## Ta (Im-3m), randomly distributed substitutional Rh on Ta sites, 12.0 defects per 100 lattice sites
PBEsol results
rms displacement u_rms of atoms from their lattice sites: 0.05 Å
largest principal strain against the perfect crystal at equal volume, in any cell, uncertain by up to 2 points: 0.2 %

## W (Im-3m), randomly distributed substitutional Cu on W sites, 12.0 defects per 100 lattice sites
PBEsol results
rms displacement u_rms of atoms from their lattice sites: 0.05 Å
largest principal strain against the perfect crystal at equal volume, in any cell, uncertain by up to 2 points: 0.3 %

## TiSi2 (Fddd), randomly distributed substitutional Ni on Ti sites, 2.9 defects per 100 lattice sites, i.e. 9% of the Ti sublattice
PBEsol results
rms displacement u_rms of atoms from their lattice sites: 0.05 Å
largest principal strain against the perfect crystal at equal volume, in any cell, uncertain by up to 2 points: 0.5 %

## Mo3Si (Pm-3n), randomly distributed substitutional C on Mo sites, 6.2 defects per 100 lattice sites, i.e. 8% of the Mo sublattice
PBEsol results
remark: many defects may have changed form on relaxing
rms displacement u_rms of atoms from their lattice sites: 0.30 Å
largest principal strain against the perfect crystal at equal volume, in any cell, uncertain by up to 2 points: 1.5 %

## Al (Fm-3m), randomly distributed substitutional In on Al sites, 25.0 defects per 100 lattice sites
PBEsol results
remark: a cell changed shape, which a film might not allow
rms displacement u_rms of atoms from their lattice sites: 0.23 Å
largest principal strain against the perfect crystal at equal volume, in any cell, uncertain by up to 2 points: 5.3 %

## LuSi (Cmcm), site-exchange disorder, S_LRO = 0.75, versus 1 for the ordered crystal and 0 for random site occupancy
PBEsol results
remark: the lattice partly rebuilt itself on relaxing; a cell changed shape, which a film might not allow; not fully relaxed
rms displacement u_rms of atoms from their lattice sites: 0.66 Å
largest principal strain against the perfect crystal at equal volume, in any cell, uncertain by up to 2 points: 3.0 %

## RhSi (Pnma), site-exchange disorder, S_LRO = 0.50, versus 1 for the ordered crystal and 0 for random site occupancy
PBEsol results
remark: the lattice partly rebuilt itself on relaxing; a cell changed shape, which a film might not allow; not fully relaxed
rms displacement u_rms of atoms from their lattice sites: 1.20 Å
largest principal strain against the perfect crystal at equal volume, in any cell, uncertain by up to 2 points: 13.1 %

## Mo (Im-3m), randomly placed Hf atoms on Mo sites, 12.0 per 100 lattice sites
PBEsol results
rms displacement u_rms of atoms from their lattice sites: 0.05 Å
largest principal strain against the perfect crystal at equal volume, in any cell, uncertain by up to 2 points: 0.1 %

## CoSi2 (Fm-3m), antisite disorder, long-range order parameter 0.50, where 1 is ordered and 0 random, begun with parallel moments
PBEsol results
remark: the lattice partly rebuilt itself on relaxing; a cell changed shape, which a film might not allow; not fully relaxed
rms displacement u_rms of atoms from their lattice sites: 0.56 Å
largest principal strain against the perfect crystal at equal volume, in any cell, uncertain by up to 2 points: 3.1 %

## ZrN (Fm-3m), randomly distributed substitutional Ta on Zr sites, 2.9 defects per 100 lattice sites, i.e. 6% of the Zr sublattice
PBEsol results
rms displacement u_rms of atoms from their lattice sites: 0.02 Å
largest principal strain against the perfect crystal at equal volume, in any cell, uncertain by up to 2 points: 0.3 %

## AlCo (Pm-3m), site-exchange disorder, long-range order parameter S = 0.51 (S = 1 fully ordered, S = 0 fully random), ferromagnetic starting moments
PBEsol results
remark: a cell changed shape, which a film might not allow
rms displacement u_rms of atoms from their lattice sites: 0.27 Å
largest principal strain against the perfect crystal at equal volume, in any cell, uncertain by up to 2 points: 4.5 %